Simulation summary

orthorhombic Ca3PtP2 (space group Pnma) by DFT (r2SCAN) -> volume 22.7 Å^3/atom